Simulation summary

| compound | space group | case | theory | remark | result |
|---|---|---|---|---|---|
| single Zn adatom supported on a WSe2 monolayer sheet | - | unreacted adsorbed state | PBEsol | the same calculation in r2SCAN+rVV10 missed its lab check | binding energy against the free atom (positive if bound) 0.14 eV |
| HNEt2 adsorbed on a free monolayer of MoS2 | - | molecular adsorbate, areal density 0.72 nm⁻² | r2SCAN+rVV10 | - | deformation energy of the surface 0.00 eV; deformation energy of the adsorbate 0.00 eV; interaction energy of the deformed adsorbate and surface -0.45 eV; nonlocal dispersion term of the adsorption energy -0.32 eV |
| gas-phase reaction WOF4 + NH3 → WOF3(NH2) + HF | - | - | transition-state theory on ωB97M(2)//PBE0-D3(BJ) | not checked against measurements; the barrier from the reactants' complex may be much higher | log10 of the rate per molecule in s⁻¹ under 100 Pa of the co-reactant (200 °C) -5.5; log10 of the rate per molecule in s⁻¹ under 100 Pa of the co-reactant (300 °C) -4.0; log10 of the rate per molecule in s⁻¹ under 100 Pa of the co-reactant (400 °C) -3.0 |
| polar orthorhombic (Pca21) ZrO2 | - | (001) film at +2% biaxial strain, uniform polarization reversal through the tetragonal structure | r2SCAN | not checked against measurements | spontaneous polarization (half the charge switched along c) 42.7 μC/cm² |
| tetragonal (P42/nmc) Hf0.5Zr0.5O2:Sc with Sc at a cation-site fraction of 6.25% and compensating V_O at an O-site fraction of 1.56% | - | epitaxially strained to the (111) plane of the polar phase at -3% biaxial strain, in its own lowest-energy orientation, single Hf15Zr15Sc2O63 SQS | HSE06 on r2SCAN+rVV10 geometries | not checked against measurements; the tetragonal cell is distorted, and is tetragonal only on average | computed band gap (counting any defect levels) 5.14 eV |
| N,N'-dimethyl-2,4-pentanediimine (enamine) adsorbed on α-cristobalite SiO2(101) with 4.9 single silanols per nm² | - | coverage 0.61 per nm², reacted: C7H15N2 (with H from the surface, unbound) | ωB97M-V//r2SCAN+rVV10 | the same calculation in r2SCAN+rVV10 missed its lab check; other products may be lower | reactive adsorption energy from the gas (negative if exothermic) -1.23 eV |
| H loss from adsorbed CH3C(CH3)CH3 to give CH3C(CH2)CH3* and H* on β-Mo2N(001) with Mo/N termination | - | - | r2SCAN+rVV10//rev-vdW-DF2 | the same calculation in rev-vdW-DF2 missed its lab check | activation barrier from the adsorbed reactant 0.42 eV |
| a-InGaZnO (In:Ga:Zn = 1:3:2) | - | O atom (neighbours Ga at 1.85 Å (which has 5 O), Zn at 1.92 Å (4 O), Zn at 1.94 Å (4 O)), melt-quench model no. 3, without defects, 1 eV smearing, energy calibration from the experimental ZnO peak position | r2SCAN with a full core hole | such values missed their lab check; a learned potential made the glass | onset of the O K-edge absorption (where the cross-section reaches 0.25 Mb) 532.24 eV; centroid of the O K-edge absorption (over 528 to 548 eV) 538.73 eV; peak energy of the O K-edge absorption (1st of 3 peaks) 534.7 eV; peak energy of the O K-edge absorption (2nd of 3 peaks) 540.2 eV; peak energy of the O K-edge absorption (3rd of 3 peaks) 543.5 eV |
| OH-covered amorphous HfO2 (6.7 nm⁻²) at a HCl coverage of 5.0 nm⁻² | - | reaction HCl(g) → HCl(surface, split or whole), 1.20 nm² surface cell | r2SCAN+rVV10 | not checked against measurements; a rebuilt layer, which a real surface needn't reach; one patch of a glass that a learned potential made | mean reaction energy (from zero up to this coverage) -1.30 eV; mean reaction energy (from 3.3 per nm² up to this coverage) -0.92 eV |
| gaseous N,N'-dimethyl-2,4-pentanediimine (enamine) (Hnacnac) | - | C atom (bonded to 3 H and C; C-C 1.51 Å), isolated molecule | r2SCAN on r2SCAN+rVV10 geometries | - | Bader charge of C (ground state) 0.00 e; Bader charge of C (with the core hole, counting its charge) -1.12 e |
| an adlayer of CH3C on Si-terminated CoSi2(111) | - | 1.12 nm² cell | rev-vdW-DF2 | the surface itself rearranges | work function (7.2 per nm²) 3.94 eV; mean Bader charge per adsorbate (7.2 per nm²) -1.41 e; work function (8.1 per nm²) 3.84 eV; mean Bader charge per adsorbate (8.1 per nm²) -1.49 e |
| substitutional nitrogen on the oxygen site with additional hydrogen in the vicinity of the amorphous Al2O3/bixbyite In2O3(001) interface | - | in the bixbyite In2O3 region, d = 7.2 Å from interface 1 | HSE06 | one site in one model; the passivant doesn't stay bonded at the defect | net spin moment (charge state +4) 2 μB; largest Hirshfeld spin of one atom, on N (charge state +4) 1.05 μB |
| the aqueous cleavage of the Si-Si bond of SiH2(OH)-SiH2SiH3 (a cluster model of silicon) by HF2⁻ | - | 3 further explicit waters, etchant at 1 mol/L, associative path | LC-ωPBE-D3(BJ)/SMD//B3LYP-D4 | this method missed its lab check | Gibbs energy of the product complex relative to the separated reactants (25 °C) -86.3 kJ/mol |
| wurtzite gallium(III) nitride | - | P-P pair (P_{N}–P_{N}), charge-state-specific ground-state geometry | DD-r2SCAN | not checked against measurements | transition level above valence band (+2/0) 1.00 eV; pressure coefficient of the transition level's height above the valence band (+2/0) 5 meV/GPa; pressure coefficient of the transition level's depth below the conduction band (+2/0) 32 meV/GPa |
| 4H-silicon carbide | - | O-F pair (O_{i}–F_{i}), 4H polytype, charge 0, spin 1/2, about Cs symmetry, nucleus: C with 4 Si at 1.89 to 1.91 Å, 2.79 Å from the atom with the most spin | r2SCAN on HSE06 geometries | this charge is never the stable one; in a test radical the isotropic part was over 25% off the all-electron value | isotropic ¹³C hyperfine coupling a 68.7 MHz; axial ¹³C hyperfine coupling b (A∥ = a + 2b) 8.78 MHz |
| zinc blende AlN with Sb on 16.7% of the cation sites | - | stress-free, one quasi-random Al40Sb8N48 cell | LDA | not checked against measurements | energy relative to the wurtzite phase 7.6 meV per formula unit |
| gas-phase reaction CH2F2 → CHF + HF | - | - | optB88-vdW//PBE0-D3(BJ) | not checked against measurements | reaction enthalpy at 298 K 333.2 kJ/mol |
| model native oxide of Cu: Cu2O(100), bridging OH coverage 5.6 per nm² | - | reaction [C4H12NSi]* + Ru(tmm)(CO)3 → [C4H12NSi]Ru(tmm)(CO)2* + CO (Ru(tmm)(CO)3 = tricarbonyl(trimethylenemethane)ruthenium) at a full inhibitor layer of bis(dimethylamino)dimethylsilane (bound by SiMe2(NMe2)2 + H* → SiC4H12N* + C2H7N; 1.4 per nm²), 1.43 nm² supercell | r2SCAN+rVV10 | an unconfirmed saddle | Bader charge of the reacting N atom at the transition state -1.42 e; Bader charge of the reacting Ru atom at the transition state 0.87 e; Bader charge of the reacting C atom at the transition state 1.09 e |
| ScRe2O6 | No. 14 | r2SCAN-relaxed structure, b < c < a | r2SCAN + SOC + Boltzmann transport with a constant relaxation time | the same calculation in r2SCAN missed its lab check on Hall coefficients for a constant mean free path; so anisotropic that a polycrystal's value can lie far from the mean | ordinary weak-field Hall coefficient at 295 K (negative if electron-like) (averaged over directions) -7.35 ×10⁻¹⁰ m³/C |
| interstitial O in amorphous In2O3 | - | charge 0, as a peroxide ion, with O bonded to In at 2.24 Å, In at 2.37 Å, In at 2.47 Å, and O bonded to In at 2.28 Å, In at 2.29 Å, In at 2.31 Å | r2SCAN | a learned potential made the glass | O-O bond length 1.516 Å; highest harmonic wavenumber of the defect's atoms, with the host held 848 cm-1; mean Bader charge of that O -0.73 e |
| heavily indium-doped silicon (Fd-3m, 3.12% of sites substituted, 1.5×10²¹ cm⁻³) | - | periodically doped with neutral impurities, r2SCAN cell parameters from before doping, excluding SOC | TASK on r2SCAN geometries | not checked against measurements | spectral weight kept by the unfolded band (at the Fermi surface) 65 %; share of the band on In (at the Fermi surface) 14 %; share of the band on the replaced atom before doping (at the Fermi surface) 3.1 % |
| a-InGaO (In:Ga = 1:1) | - | O atom (neighbours Ga at 1.86 Å (which has 5 O), In at 2.05 Å (5 O), In at 2.24 Å (6 O)), melt-quench model no. 3, without defects, 1 eV smearing, energy calibration from the experimental ZnO peak position | LAK with a full core hole on r2SCAN geometries | not checked against measurements; a learned potential made the glass | peak cross-section of the O K-edge absorption (1st of 4 peaks) 0.80 Mb; peak cross-section of the O K-edge absorption (2nd of 4 peaks) 0.88 Mb; peak cross-section of the O K-edge absorption (3rd of 4 peaks) 0.89 Mb; peak cross-section of the O K-edge absorption (4th of 4 peaks) 0.44 Mb |
| wurtzite Al0.67Sc0.33N with La on 16.7% of the cation sites | - | stress-free, one quasi-random Al24Sc16La8N48 cell, single domain | LDA | not checked against measurements | elastic constant C11 204 GPa; elastic constant C12 130 GPa; elastic constant C13 118 GPa; elastic constant C33 186 GPa; elastic constant C44 70 GPa |
| titanium monocarbide | No. 225 | random substitution of carbon by nitrogen, 5.8 defects per 100 lattice sites, i.e. 12% of the C sublattice | PBEsol | - | density 5.07 g/cm³; volume change from the perfect crystal with as many sites (uncertain by 0.5 points or more) -0.7 % |
| gaseous Al2Me6 | - | name: trimethylaluminium dimer | ωB97M-V//ωB97X-D3(BJ) | - | change in the cation's energy on relaxing from the neutral's geometry -1.12 eV |
| gaseous ScCl | - | name: scandium monochloride | r2SCAN-D4//ωB97X-D3(BJ) | a ground state's spin is unsure | electronic energy of the triplet relative to the singlet -0.06 eV |
| a free-standing (001) film of 6 cation layers cut from θ (C2/m) Al2O3 | - | indexed on a 11.8 × 2.9 × 5.6 Å cell, 2×1 cell, with 3 H2O taken up on each face per 34 Å² cell | one-shot HSE06 on r2SCAN+rVV10 orbitals and geometries | not checked against measurements; some molecules are loosely bound and turn easily; sensitive to the arrangement of H | change in ionisation energy from the bare film (from the bulk band edge, mean of both faces) -1.01 eV |
| Ni(iPr-amd)2 adsorbed on Al/Ni-terminated NiAl(110) precovered with 8.5 H per nm² | - | 1.64 nm² cell, iPr-amd: N,N'-diisopropylacetamidinate | r2SCAN+rVV10//rev-vdW-DF2 | the same calculation in rev-vdW-DF2 missed its lab check on clean surfaces | adsorption energy (negative if bound) -1.13 eV |
| interstitial H in amorphous InGaZnO4 | - | charge -1, with H bonded to Ga at 1.57 Å, and 2.39 Å from the nearest O | r2SCAN | a learned potential made the glass; this method's wavenumbers just missed their lab check | highest harmonic wavenumber of H 1862 cm-1; Bader charge of H -0.44 e |
| a-InGaO (In:Ga = 1:5) | - | O atom (bonded to 3 Ga; 3.37 Å from the defect) at an O vacancy (charge +2; the missing O was bonded to 3 Ga; nearest metals Ga at 2.0 Å, Ga at 2.1 Å, Ga at 2.5 Å, In at 3.0 Å and Ga at 3.3 Å) | r2SCAN | not checked against measurements; a learned potential made the glass; without the cell's charged background, about 0.2 eV higher per unit of positive charge; with the core hole its sign may differ | initial-state O 1s binding-energy shift (relative to its element's mean in the defect-free film) 0.12 eV; initial-state O 1s binding-energy shift (relative to the same atom without the defect) -0.24 eV |
| a-InZnO (In:Zn = 1:1) | - | O atom (bonded to 4 In; 3.03 Å from the defect) at interstitial H (charge -1; as H on metal; nearest metals In at 1.8 Å, Zn at 1.9 Å, In at 2.5 Å, In at 2.8 Å and Zn at 2.8 Å) | r2SCAN | such values missed their lab check; a learned potential made the glass; usually not the lowest form at this charge | quadrupole coupling C_Q of ¹⁷O 2.41 MHz; field-gradient asymmetry η 0.89 |
| a rearranged form of fluorinated rutile TiO2(110), with terminal F and bridging F, after adsorbing 5.2 HF per nm² | - | 1.15 nm² cell | r2SCAN+rVV10 | a rebuilt layer, which a real surface needn't reach; from a provisional projection; sensitive to the slab's thickness | mean ICOHP of the intact back bonds to Ti before the modification (lifted surface O bonded to 2 H of the added atoms) -3.54 eV; mean ICOHP of the intact back bonds to Ti after the modification (lifted surface O bonded to 2 H of the added atoms) -2.77 eV |